First-principles data

Formula	Symmetry	Method	Remark	Result
bismuth indium telluride (BiIn₂Te₃)	P3̄m1	RPBE	+0.25 eV on another face	adsorption energy of H by RPBE 0.46 eV
(011) intermetallic MgAgAl surface	Amm2	RPBE	-	adsorption energy of H by RPBE -0.122 eV; adsorption energy of CO by RPBE -0.41 eV; adsorption energy of H less that of CO by RPBE 0.29 eV